Crystal, System, Method, Remark, hop length [angstrom], net displacement of the most displaced host atom in the barrier-crossing event [angstrom], Single-hop migration barrier from the shallower site (coarser settings) [eV], ΔE‡ for that one hop from the deeper to the shallower site (coarser settings) [eV]
glassy SiO₂, "one HF molecule, at one cell's bottleneck, in a ring of 9 Si and 9 O atoms, centred 2.34 Å from the nearest atom of the undisturbed glass, closest contact H to O 1.68 Å", r2SCAN+rVV10, a learned potential made the glass, 4.9, 0.4, 0.37, 0.48
amorphous GeS2, "one Cl2 molecule, at one cell's bottleneck, in a ring of 9 Ge and 9 S atoms, centred 2.16 Å from the nearest atom of the undisturbed glass, closest contact Cl to S 3.08 Å", r2SCAN+rVV10, "a learned potential made the glass; for the intact gas, which may also react with the glass; one of the path's saddles is unconfirmed, so the barrier may be too low", 3.8, 0.6, 0.08, 0.78